Calculated properties

We ran HISS on SnGePt2O8 (Immm) and found that its V/N is 10.5 Å3/atom.
We ran DFT-PBEsol on a Nb substitutional on Ge in Ga2GeO5 (Pnnm, orthorhombic) (site fraction 1/4) (remark: doubtful) and found that its net μ_spin per cell is 0.159 μ_B.
When a Nb substitutional on W in ordered ZrW0.5Mo1.5 (R-3m, rhombohedral) (site fraction 1/4) is calculated with DFT-PBEsol, the D(E) averaged from about 0.4 eV below to about 0.4 eV above E_F is 0.632 states/eV per atom.
When a P substitutional on Te in ordered PbSe0.75Te0.25 (P4/mmm, tetragonal) (site fraction 1/4) is calculated with DFT-HSE06 (remark: doubtful: it includes the strain energy of another functional's geometry), the substitutional energy is 1.56 eV.
We ran rev-vdW-DF2 on the (11-20) facet of Al2N4ScY (R3m, rhombohedral) (7.8 Å thin film) and found that its CBM depth below vacuum is 2.79 eV.
We ran DFT-r2SCAN on the (110) facet of HfSi2Ta3 (Fmm2, orthorhombic) (4.4 Å thin film) and found that its D(E) averaged from about 0.2 eV below to about 0.2 eV above E_F is 0.722 states/eV per atom.
When Ir substituting for Rh in Mg2RhAl3 (R-3m) (12.5% Ir) is calculated with DFT-r2SCAN, the D(E) averaged from about 0.4 eV below to about 0.4 eV above E_F is 0.334 states/eV per atom.
When a film with its surfaces parallel to the (110) planes of CaCuGaLa (thickness ~10 Å, Sr replacing the outermost Ca atoms) is calculated with DFT-r2SCAN, the D(E) averaged from about 0.2 eV below to about 0.2 eV above E_F is 0.549 states/eV per atom.